Simulation summary

r²SCAN gives a film of ScGa$_2$ on ZnSe (001) an interfacial energy of -0.06 J m-2.
r²SCAN gives a film of BeAu on InAlP$_2$ (110) an interfacial energy of 0.75 J m-2.